Simulation summary

crystal, symmetry, system, method, remark, result, lab value
Ta₃B₂, #127, "substitutional Ni on the Ta site (6-fold site), 1 out of 18", r2SCAN meta-GGA, -, N(E) within ~0.4 eV of E_F 0.344 states/eV per atom, -
LiNbO3-type zinc metatitanate, -, "substitutional Pt on the Zn site, 1 out of 8", MACE-MPA-0 (machine-learned potential), -, ΔE_sub 3.98 eV, -
PbSr₃Te₄, #123, -, HSE06 hybrid DFT, -, calculated band gap E_g 1.85 eV, -
AlIn₂P₃, #21, "neutral vacant P site (next to 1 Al and 3 In), 24 atoms per supercell", HSE06 hybrid DFT, doubtful, calculated largest energy gap near the Fermi level 0.752 eV; total magnetization of the cell 0.255 Bohr magnetons; maximum site-projected spin moment 0.029 Bohr magnetons, -
Cu3Sn2Bi, P63/mmc, "Sb substituting for Sn, 1 in 12", SG4, doubtful: it includes the strain energy of another functional's geometry, ΔE_sub 0.10 eV, -
Rb2CaCdF6, Fm-3m, -, rMS-RPBEl, -, calculated largest energy gap near the Fermi level 5.763 eV; calculated HOMO-LUMO energy gap ΔE_HL 5.763 eV, -
monoclinic hafnia, #14, "(110) face, d_slab = 7.2 Å", DFT-LDA, -, calculated band gap E_g 3.90 eV, "bulk HfO2 (monoclinic, P21/c): band gap = 5.7 eV"
BaAuSbSe3, P21/m, "(010) surface, 8.1 Å film", rev-vdW-DF2, -, IP 5.10 eV, -
TlCaSbCl₆, #149, "(11-20) face, d_slab = 10.5 Å", SevenNet-l3i5 (machine-learned potential), -, surface energy σ 0.14 J/m2, -
AgHS, #39, "freestanding sheet, 2-layer-thick film", rVV10, -, cleaving energy 0.42 J/m2, -
CoRb₃H₆, #225, "(110) face, d_slab = 11.9 Å", r²SCAN+rVV10, -, surface energy σ 0.49 J/m2, -
ordered Mg₀.₂₅Zn₀.₇₅S₀.₅Te₀.₅, #6, "neutral Mg on the Zn site (site 1 of 3), relative to the pure elements, supercell of 32 atoms", r²SCAN+D3(BJ)-ATM, -, ΔE_f -0.99 eV, -
AlGa₂As₃, #157, "(10-10) face, d_slab = 12.0 Å", DFT-LDA, -, IP 5.34 eV, -
fcc copper, -, "substitutional Sn atom, 1 out of 27", r2SCAN meta-GGA, doubtful, ΔE_sub 0.55 eV, -
ordered Ga₀.₇₅Al₀.₂₅P₀.₅As₀.₅, #35, "substitutional O on the P site, 1 out of 8", HSE06 hybrid DFT, -, calculated largest energy gap near the Fermi level 0.494 eV; calculated HOMO-LUMO energy gap ΔE_HL 0.313 eV; total magnetization of the cell 1 Bohr magnetons; maximum site-projected spin moment 0.183 Bohr magnetons, -
CoLaGe₃, #107, "(100) face, d_slab = 6.5 Å", r2SCAN meta-GGA, -, surface energy σ 1.07 J/m2, -
potassium pentaselenide (K₂Se₅), #12, "(010) face, d_slab = 12.4 Å", TM, -, IP 4.38 eV, -
Sr2CdO3, Imm2, "neutral Cd vacancy, 30-atom cell", PBEsol0, -, calculated largest energy gap near the Fermi level 2.523 eV; calculated HOMO-LUMO energy gap ΔE_HL 1.109 eV; total magnetization of the cell 2 Bohr magnetons; maximum site-projected spin moment 0.270 Bohr magnetons, -
Pd₄ZrHf₂Si₄, #12, "neutral interstitial Pd, relative to the pure elements, supercell of 33 atoms", HSE06 hybrid DFT, doubtful: it includes the strain energy of another functional's geometry, ΔE_f 2.26 eV, -
SrCoGe2O6, C2/c, "(001) surface, 7.9 Å film", DFT (PBEsol), doubtful: the result may have an error that comes from the set-up or the analysis, maximum site-projected spin moment 2.508 Bohr magnetons, -
AgYBaS₂Se, #63, "substitutional Sb on the Se site, 1 out of 6", DFT (PBEsol), -, ΔE_sub 2.82 eV, -
NiCoAs, #189, "(10-10) face, d_slab = 5.2 Å", r2SCAN meta-GGA, -, N(E) within ~0.2 eV of E_F 0.932 states/eV per atom, -
Ga₄CoRu₂Sc, #166, "substitutional Ir on the Co site, 1 out of 4", DFT (PBEsol), -, N(E) within ~0.4 eV of E_F 0.409 states/eV per atom, -
Ga₂Y₅Ge₂, #8, -, DFT (PBEsol), -, formation energy per atom -0.78 eV per atom, -
ordered Zr₀.₂₅Ti₀.₇₅Te₂, #166, -, SevenNet-0 (machine-learned potential), doubtful: it includes the strain energy of another functional's geometry, formation energy per atom -0.78 eV per atom, -
Ni₂CoRu₃WTi, #115, -, PET-OMat-S (machine-learned potential), -, volume 13.1 Å³/atom, -
NbSe₄, #124, "(100) face, d_slab = 5.9 Å", r2SCAN meta-GGA, -, vacuum work function 4.46 eV, -
Ga₂Au₈Sb, #12, "(110) face, d_slab = 11.2 Å", BEEF-vdW, doubtful: it includes the strain energy of another functional's geometry, surface energy σ 0.43 J/m2, -
ordered Sn₀.₂Si₀.₈, #119, "neutral vacant Sn site, Sn-rich environment, 30 atoms per supercell", MACE-MPA-0 (machine-learned potential), -, ΔE_f 1.79 eV, -
Sc2AgGa2, P4/mbm, -, MACE-MPA-0 (machine-learned potential), -, second-order elastic constant C44 62.00 GPa; VRH Poisson's ratio 0.246; v_L (polycrystal) 4.916 km/s; v_t (polycrystal) 2.855 km/s; θ_D from the mean sound velocity 350.9 K, -
α-cristobalite BeF2, P41212, "(001) surface, 5.0 Å film", v2-sregTM, -, IP 9.47 eV, -
GaMg₃, #187, "(11-20) face, d_slab = 6.4 Å", HISS, doubtful, vacuum work function 3.55 eV, -